CdBr2, sheet by rSCAN (remark: doubtful) -> hole effective mass m$_{h}$* harmonically averaged over directions 0.945 m0
HgZn$_{3}$S$_{3}$Se (space group P3m1), +2% uniaxial strain along [1-100] by optB88-vdW -> hole effective mass m$_{h}$* harmonically averaged over directions 0.366 m0
CaTlInN2 (space group Cm) by PBEsol (remark: doubtful: the gap is so narrow that the bands may be inverted) -> hole effective mass m$_{h}$* harmonically averaged over directions 0.531 m0
Mg$_{2}$CdZnO$_{4}$ (space group Pm), +2.25% shear strain between [001] and [010] by r²SCAN (remark: doubtful) -> hole effective mass m$_{h}$* harmonically averaged over directions 0.892 m0